crystal	system	functional	remark	result
TiN(001)/a-HfO2/TiN(001) stack with 5.2 extra O atoms per nm²	F on O's site (1.9 Å into the amorphous HfO2 from the electrode's outer plane; nearest its centre are F at 0.0 Å, Ti at 1.9 Å and Hf at 2.6 Å) in a stack	PBEsol on r2SCAN geometries	atoms' shifts narrowly missed their lab check; one small model of the interface; the stack has a lower, rebuilt form	initial-state O 1s binding-energy shift caused by the defect (one atom 3.0 Å from the defect's centre) 0.02 eV; initial-state N 1s binding-energy shift caused by the defect (one atom 3.1 Å from the defect's centre) 0.12 eV; initial-state O 1s binding-energy shift caused by the defect (mean over 3 atoms 3.2 Å from the defect's centre) 0.04 eV; initial-state O 1s binding-energy shift caused by the defect (one atom 3.3 Å from the defect's centre) 0.04 eV; initial-state Ti 2p binding-energy shift caused by the defect (mean over 2 atoms 3.3 Å from the defect's centre) 0.09 eV; initial-state Hf 4f binding-energy shift caused by the defect (one atom 3.3 Å from the defect's centre) 0.05 eV
SiO2 on Si(001)	O vacancy (charge 0; 3.1 Å into the amorphous SiO2 from the interface; nearest its centre are Si at 1.4 Å, Si at 1.4 Å and O at 2.3 Å) in a stack	PBEsol on HSE06 geometries	atoms' shifts narrowly missed their lab check; one small model of the interface	initial-state O 1s binding-energy shift caused by the defect (one atom 2.7 Å from the defect's centre) -0.10 eV; initial-state Si 2p binding-energy shift caused by the defect (one atom 3.3 Å from the defect's centre) -0.12 eV; initial-state O 1s binding-energy shift caused by the defect (one atom 3.4 Å from the defect's centre) -0.01 eV; initial-state Si 2p binding-energy shift caused by the defect (mean over 2 atoms 3.7 Å from the defect's centre, the lower in value of 2 sorts there) 0.05 eV; initial-state Si 2p binding-energy shift caused by the defect (one atom 3.7 Å from the defect's centre, the higher in value of 2 sorts there) 0.09 eV; initial-state O 1s binding-energy shift caused by the defect (one atom 3.9 Å from the defect's centre) -0.06 eV
monoclinic HfO2(001) slab supported on non-crystalline SiO2	O vacancy (charge 0; 0.2 Å into the monoclinic HfO2 from the interface; nearest its centre are Si at 1.4 Å, O at 1.9 Å and Hf at 2.2 Å) in a stack	PBEsol on HSE06 geometries	atoms' shifts narrowly missed their lab check; one small model of the interface	initial-state O 1s binding-energy shift caused by the defect (one atom 3.4 Å from the defect's centre, the higher in value of 2 sorts there) 0.05 eV; initial-state Hf 4f binding-energy shift caused by the defect (one atom 3.6 Å from the defect's centre) 0.12 eV; initial-state Si 2p binding-energy shift caused by the defect (one atom 3.6 Å from the defect's centre) -0.09 eV; initial-state O 1s binding-energy shift caused by the defect (one atom 3.7 Å from the defect's centre, the lower in value of 2 sorts there) -0.10 eV; initial-state O 1s binding-energy shift caused by the defect (one atom 3.7 Å from the defect's centre, the higher in value of 2 sorts there) 0.14 eV
SiO2 on 4H-SiC(11-20)	Si dangling bond (backed by three C) (charge -1; 0.6 Å into the 4H-SiC from the interface; nearest its centre are Si at 0.0 Å, C at 1.9 Å and C at 2.0 Å) in a stack	PBEsol on HSE06 geometries	atoms' shifts narrowly missed their lab check; one small model of the interface	initial-state O 1s binding-energy shift caused by the defect (one atom 3.3 Å from the defect's centre) -0.56 eV; initial-state C 1s binding-energy shift caused by the defect (one atom 3.4 Å from the defect's centre) -0.44 eV; initial-state O 1s binding-energy shift caused by the defect (one atom 3.4 Å from the defect's centre) -0.53 eV